DFT results

α-quartz SiO2 (P3221), Ag on Si's site, net spin 0 μB at charge -1 and 1 μB at charge -2 | DD-r2SCAN (remark: a lower electronic state was found; one vibration describes it poorly; such values missed their lab check) | SHR in charge state -1, from the geometry of charge state -2: 75 | effective phonon energy ħΩ in charge state -1, along the -1/-2 configuration coordinate: 16 meV | SHR in charge state -2, from the geometry of charge state -1: 90 | effective phonon energy ħΩ in charge state -2, along the -1/-2 configuration coordinate: 17 meV | FWHM at 0 K of the luminescence from electron capture by a centre of charge -1: 0.50 eV | emission bandwidth at 0 K for hole capture by a center of charge -2: 0.51 eV
alpha-Al2O3, interstitial nickel atom (Ni_i), total magnetic moment 1 μB for q = +1 and 0 μB for q = 0 | HISS (remark: one vibration describes it poorly; such values missed their lab check) | SHR in charge state +1, from the geometry of charge state 0: 80 | effective phonon energy ħΩ in charge state +1, along the +1/0 configuration coordinate: 27 meV | SHR in charge state 0, from the geometry of charge state +1: 62 | effective phonon energy ħΩ in charge state 0, along the +1/0 configuration coordinate: 30 meV | emission bandwidth at 0 K for hole capture by a center of charge 0: 0.59 eV
monoclinic Ga2O3, vacancy–nitrogen defect pair (V_Ga–N_O), Ga site: 4-fold O coordination, mean distance 1.84 Å, O site: 3-fold Ga coordination, mean distance 1.87 Å, net moment 0 μB (q = -2) and 1 μB (q = -3) | HSE06 (remark: one charge is never the lowest (negative U); a lower electronic state was found; the pair isn't bound at some charges; one vibration describes it poorly; from an extrapolated curve; such values missed their lab check) | SHR in charge state -3, from the geometry of charge state -2: 120
monoclinic ZrO2, substitutional technetium on the zirconium site (Tc_Zr), μ_tot(q = -3) = 2 μB, μ_tot(q = -4) = 1 μB, q = -3 in a metastable atomic configuration | HSE06 (remark: one charge is never the lowest (negative U); one vibration describes it poorly; such values missed their lab check) | SHR in charge state -3, from the geometry of charge state -4: 51 | effective phonon energy ħΩ in charge state -3, along the -3/-4 configuration coordinate: 26 meV | SHR in charge state -4, from the geometry of charge state -3: 22 | effective phonon energy ħΩ in charge state -4, along the -3/-4 configuration coordinate: 29 meV